Computed values

We ran r2SCAN+rVV10 on LiTlUTe3 (Cmcm) and found that its hole mass (along a) is 1.4 m_e, its hole mass (along c) is 2.2 m_e and its hole mass (along b) is 2.4 m_e.
We ran r2SCAN+U on W2O2(PO4)(P2O7) (P2_1/c) and found that its hole mass (along c) is 2.0 m_e.
When Mn4(PO4)3 (P-1) is calculated with r2SCAN+U, the hole mass (at 2° from b) is 12 m_e and the hole mass (at 10° from [10−1]) is 16 m_e.
We ran r2SCAN+rVV10 on Ba4HfAs4 (P4_2/nmc) and found that its hole mass (in the ab plane) is 0.77 m_e and its hole mass (along c) is 0.99 m_e.
We ran r2SCAN+rVV10 on Ca6Sb2AsP (P21/c) and found that its hole mass (at 3° from the normal to the ab plane) is 0.44 m_e, its hole mass (along b) is 0.94 m_e and its hole mass (at 3° from a) is 1.9 m_e.
When CaMgNp2O8 (Cmmm) is calculated with r2SCAN meta-GGA, the hole mass (along a) is 16 m_e, the hole mass (along c) is 39 m_e and the hole mass (along b) is 42 m_e.
We ran r2SCAN+rVV10 on Fr2LiBr3 (Cmcm) and found that its hole mass (along c) is 1.0 m_e, its hole mass (along a) is 5.6 m_e and its hole mass (along b) is 28 m_e.
When Na4Sr2GeP4 (Cc) is calculated with r2SCAN+rVV10, the hole mass (at 12° from the normal to the ab plane) is 0.45 m_e, the hole mass (at 12° from a) is 1.8 m_e and the hole mass (along b) is 2.1 m_e.